We ran LAK on r2SCAN geometries on a Zn atom (neighbours O at 1.87 and 1.91 Å; nearest metal In at 2.91 Å; 1.84 Å from the defect) at an O vacancy holding one H (charge 0; as H on metal; the missing O was bonded to 1 In and 2 Zn; nearest metals Zn at 1.8 Å, In at 1.9 Å, Zn at 2.1 Å, Zn at 2.5 Å and Zn at 3.2 Å) in a-InGaZnO₄ at a low density of 5.24 g/cm³ (remark: a learned potential made the glass; this form is never the stable one in HSE06) and found that its net s spin on the atom (in its PAW sphere) is 0.046 electrons, its net p spin on the atom (in its PAW sphere) is 0.049 electrons and its net d spin on the atom (in its PAW sphere) is 0.008 electrons.

We ran HSE06 on r2SCAN geometries on a Zn atom (neighbours O at 1.90, 2.05 and 2.07 Å; H at 1.74 Å; nearest metal Zn at 2.83 Å; 1.74 Å from the defect) at an O vacancy holding one H (charge 0; as H on metal; the missing O was bonded to 1 In, 1 Ga and 1 Zn; nearest metals Ga at 1.9 Å, In at 2.0 Å, Zn at 2.3 Å, In at 2.8 Å and Ga at 3.0 Å) in amorphous In-Ga-Zn oxide (In:Ga:Zn = 3:2:1) (remark: a learned potential made the glass; it may ionize in a larger cell; this form is never the stable one in HSE06) and found that its net s spin on the atom (in its PAW sphere) is 0.008 electrons, its net p spin on the atom (in its PAW sphere) is 0.008 electrons and its net d spin on the atom (in its PAW sphere) is 0.002 electrons.

We ran r2SCAN meta-GGA on an O atom (neighbours Ga at 1.85 Å (which has 4 O), Ga at 1.88 Å (4 O), Ga at 1.92 Å (4 O); 3.63 Å from the defect) at an O vacancy holding one H (charge 0; as H on metal; the missing O was bonded to 3 Ga; nearest metals Ga at 1.7 Å, Ga at 1.9 Å, Ga at 2.1 Å, Ga at 2.8 Å and Ga at 3.1 Å) in amorphous Ga₂O₃ (remark: a learned potential made the glass; this form is never the stable one in HSE06) and found that its net s spin on the atom (in its PAW sphere) is 0.012 electrons and its net p spin on the atom (in its PAW sphere) is 0.052 electrons.

When an In atom (neighbours O at 2.07, 2.15, 2.20, 2.20, 2.24 and 2.29 Å; nearest metal In at 3.00 Å; 3.66 Å from the defect) at an O vacancy (charge +1; the missing O was bonded to 2 In and 2 Zn; nearest metals In at 1.8 Å, Zn at 2.3 Å, Zn at 2.6 Å, In at 2.6 Å and Zn at 3.3 Å) in amorphous indium zinc oxide with an atomic In:Zn ratio of 2:1 is calculated with HSE06 on r2SCAN geometries (remark: a learned potential made the glass; it may ionize in a larger cell; this form is never the stable one in HSE06), the net s spin on the atom (in its PAW sphere) is 0.004 electrons, the net p spin on the atom (in its PAW sphere) is 0.003 electrons and the net d spin on the atom (in its PAW sphere) is 0.002 electrons.

When a Zn atom (neighbours O at 1.97, 1.98 and 2.01 Å; nearest metal Zn at 2.74 Å; 1.86 Å from the defect) with the most spin in its sphere at an O vacancy (charge +1; the missing O was bonded to 1 In, 1 Ga and 2 Zn; nearest metals Zn at 1.9 Å, Zn at 1.9 Å, In at 2.2 Å, Ga at 2.9 Å and Ga at 3.6 Å) in In-Ga-Zn oxide (amorphous, 1:1:2 metal atomic ratio) is calculated with r2SCAN meta-GGA (remark: a learned potential made the glass; it may ionize in a larger cell; this form is never the stable one in HSE06), the net s spin on the atom (in its PAW sphere) is 0.053 electrons, the net p spin on the atom (in its PAW sphere) is 0.048 electrons and the net d spin on the atom (in its PAW sphere) is 0.007 electrons.

When an In atom (neighbours O at 2.11, 2.15, 2.16 and 2.22 Å; nearest metal In at 3.02 Å; 3.68 Å from the defect) with the most spin in its sphere at an O vacancy holding one H (charge 0; as H on metal; the missing O was bonded to 3 In and 1 Zn; nearest metals In at 2.0 Å, In at 2.1 Å, Zn at 2.4 Å, Zn at 3.2 Å and Zn at 3.2 Å) in amorphous In-Ga-Zn oxide (In:Ga:Zn = 2:1:3) is calculated with LAK on r2SCAN geometries (remark: a learned potential made the glass; it may ionize in a larger cell; this form is never the stable one in HSE06), the net s spin on the atom (in its PAW sphere) is 0.099 electrons, the net p spin on the atom (in its PAW sphere) is 0.050 electrons and the net d spin on the atom (in its PAW sphere) is 0.004 electrons.

When a Ga atom (neighbours O at 1.84, 1.92, 1.98 and 2.12 Å; nearest metal Zn at 2.67 Å; 1.59 Å from the defect) at an O vacancy (charge +1; the missing O was bonded to 1 Ga and 2 Zn; nearest metals Ga at 1.6 Å, Zn at 1.6 Å, Zn at 2.5 Å, Ga at 3.3 Å and Ga at 3.3 Å) in amorphous gallium zinc oxide with an atomic Ga:Zn ratio of 1:1 is calculated with r2SCAN meta-GGA (remark: a learned potential made the glass; this form is never the stable one in HSE06), the net s spin on the atom (in its PAW sphere) is 0.065 electrons, the net p spin on the atom (in its PAW sphere) is 0.065 electrons and the net d spin on the atom (in its PAW sphere) is 0.014 electrons.

We ran LAK on r2SCAN geometries on a Ga atom (neighbours O at 1.82, 1.83, 1.87 and 1.88 Å; nearest metal Ga at 2.91 Å; 4.63 Å from the defect) at an O vacancy (charge +1; the missing O was bonded to 3 Ga; nearest metals Ga at 1.9 Å, Ga at 1.9 Å, Ga at 2.1 Å, Ga at 3.5 Å and Ga at 3.6 Å) in In-Ga-Zn oxide (amorphous, 1:3:2 metal atomic ratio) (remark: a learned potential made the glass; this form is never the stable one in HSE06) and found that its net s spin on the atom (in its PAW sphere) is 0.003 electrons, its net p spin on the atom (in its PAW sphere) is 0.002 electrons and its net d spin on the atom (in its PAW sphere) is 0.001 electrons.